{"compound": "sinoite (disilicon dinitride oxide)", "system": "defect pair of boron substituting for silicon and nitrogen on the oxygen site, charge 0, spin 1, about C1 symmetry, nucleus: N with 1 B at 1.59 Å and 1 Si at 1.80 Å, part of the defect and with the most spin", "method": "r2SCAN on HSE06 geometries", "CQ(¹⁴N) [MHz]": -3.22, "N↑ − N↓ in the atom's Voronoi cell [electrons]": 1.528}
{"compound": "m-hafnium oxide", "system": "defect pair of titanium substituting for hafnium and zirconium substituting for hafnium, charge -2, spin 1, about C1 symmetry, nucleus: O with 3 Hf at 2.10 to 2.19 Å and 1 Ti at 2.25 Å, 2.25 Å from the atom with the most spin", "method": "DD-PBE0 on HSE06 geometries", "a_iso(¹⁷O) [MHz]": 1.88, "¹⁷O anisotropic HFCC A_aniso (A∥ = A_iso + 2A_aniso) [MHz]": -0.92, "N↑ − N↓ in the atom's Voronoi cell [electrons]": 0.039}
{"compound": "fluorinated α-Al₂O₃(0001) with 10.2×10¹⁴ F/cm²", "system": "reaction Al* + 3 F* + HCl(g) → Al vacancy + AlF2Cl(g) + HF(g) at a top Al atom (originally bonded to 3 F and 3 O), on a reconstructed surface, cell area 1.37 nm²", "method": "r2SCAN+rVV10", "remark": "this method missed its lab check on which materials etch; the surface has many rebuilt forms, and lower ones may exist", "overall reaction energy, normalized per atom removed [eV]": 5.01}
{"compound": "wurtzite zinc oxide", "space_group": "P6₃mc, no. 186", "system": "defect pair of silver substituting for zinc and magnesium substituting for zinc, q = -1", "method": "r²SCAN", "remark": "such values missed their lab check", "initial-state O 1s core-level binding energy shift relative to the pristine crystal for an atom 1.3 Å from the defect center [eV]": -1.24, "initial-state O 1s core-level binding energy shift relative to the pristine crystal for an atom 2.2 Å from the defect center [eV]": -0.55, "initial-state chemical shift of the O 1s binding energy with respect to the defect-free host, averaged over 2 atoms located 2.8 Å from the center of the defect [eV]": -0.94, "initial-state O 1s core-level binding energy shift relative to the pristine crystal for an atom 3.1 Å from the defect center [eV]": -0.58, "initial-state O 1s core-level binding energy shift relative to the pristine crystal for an atom 3.2 Å from the defect center [eV]": -0.58, "initial-state O 1s core-level binding energy shift relative to the pristine crystal for an atom 3.8 Å from the defect center [eV]": -0.84}
{"compound": "wurtzite InN", "space_group": "P63mc", "system": "B on In's site, charge +1, 1 unpaired electron, B relaxed off the site, no free-carrier scattering, 1e20 defects/cm³, averaged over directions", "method": "HSE06 (partly with r2SCAN force constants) + T-matrix and Boltzmann transport", "remark": "the same calculation in r2SCAN missed its lab check on dopants that give free carriers; the defect's scattering is probably a little low; leaves out scattering by the defect's spin or reorientation; from a small supercell, whose images affect the defect strongly", "lattice thermal conductivity at 300 K with a boundary scattering length of 20 nm [W/m·K]": 8.87, "lattice thermal conductivity at 300 K with a boundary scattering length of 100 nm [W/m·K]": 17.1, "lattice thermal conductivity at 300 K with a boundary scattering length of 1000 nm [W/m·K]": 30.3}
{"compound": "the gas-phase protolysis NbI5 + HN(CH3)2 → Nb(N(CH3)2)I4 + HI", "method": "r2SCAN-D4//ωB97X-D3(BJ)", "remark": "the same calculation in ωB97M-V missed its lab check on transition metals' reaction enthalpies", "ΔrH(298 K) [kJ/mol]": -12.6}
{"compound": "rhodium silicide", "space_group": "Pnma, no. 62", "system": "free-standing 0.79 nm diameter [100] nanowire, 20 atoms per unit cell, composition Rh₁₀Si₁₀", "method": "PBEsol on rescaled r2SCAN geometries", "remark": "partly reconstructed from the ideal cut", "smeared DOS at EF (Fermi level inside the gap) [states/(eV atom)]": 0.114}
{"compound": "Ir interstitial defect in hydrogenated amorphous silicon nitride with excess Si (SiN:H, 13 at.% H)", "system": "in charge state -1, EF = (E_VBM + E_CBM)/2, averaged over the most favourable site per cell", "method": "HSE06 on r2SCAN geometries", "remark": "not checked against measurements; the glass is a bond-switching model", "solution energy with a gas-phase Ir atom as reference [eV]": -6.59}
{"compound": "a-Al₂O₃-coated a-InGaZn₄O₇", "system": "Zn atom (bonded to 3 O at 1.97 to 2.08 Å and 1 Zn at 2.51 Å; 1.7 Å from the defect's centre; 2.2 Å into the amorphous InGaZn4O7 from the interface) at an O vacancy (charge 0; 1.4 Å into the amorphous InGaZn4O7 from the interface) in a stack", "method": "HSE06 ΔSCF", "remark": "atoms' shifts narrowly missed their lab check; one small model of the interface", "ΔEB(Zn 2p) relative to the same atom in the defect-free system [eV]": -0.07}
{"compound": "splitting of chemisorbed HBr into bromine and hydrogen adatoms on Mo(321) pre-covered by bromine at 7.2 atoms/nm²", "system": "in-plane cell area 1.11 nm²", "method": "RPBE//rev-vdW-DF2", "remark": "the saddle is mainly another motion than the bond's breaking; the clean surface's value is doubtful", "change in transition-state energy from the clean surface, with both energies relative to the gas [eV]": 0.66}
{"compound": "a-HfO₂-coated a-InGaZn₄O₇", "system": "O vacancy with added 2 H (charge +2; 1.4 Å into the amorphous InGaZn4O7 from the interface; nearest its centre are H at 1.2 Å, H at 1.7 Å and O at 2.0 Å) in a stack", "method": "PBEsol on HSE06 geometries", "remark": "atoms' shifts narrowly missed their lab check; one small model of the interface; includes a wider rearrangement of the stack; atoms move off their sites", "defect-induced O 1s XPS binding energy shift in the initial-state approximation for the one atom of the lower-valued of 2 types located 3.8 Å from the center of the defect [eV]": 0.16, "defect-induced initial-state O 1s binding-energy shift for one atom 3.8 Å from the defect center (higher-valued of 2 site types at that distance) [eV]": 0.22, "defect-induced Ga 2p core-level binding-energy shift without final-state effects, for an individual atom 4.0 Å from the defect centre [eV]": 0.03, "defect-induced Zn 2p core-level binding-energy shift without final-state effects, for an individual atom 4.0 Å from the defect centre [eV]": 0.48, "defect-induced Zn 2p core-level binding-energy shift without final-state effects, for an individual atom 4.2 Å from the defect centre [eV]": 0.51, "defect-induced O 1s XPS binding energy shift in the initial-state approximation for the one atom of the lower-valued of 2 types located 4.2 Å from the center of the defect [eV]": 0.13}
{"compound": "rutile titanium dioxide", "space_group": "P4₂/mnm, no. 136", "system": "platinum substituting for titanium, charge +1, spin 1/2, about C1 symmetry, nucleus: Ti with 6 O at 1.82 to 2.12 Å, 2.12 Å from the atom with the most spin", "method": "PBEsol on HSE06 geometries", "N↑ − N↓ in the atom's Voronoi cell [electrons]": -0.007}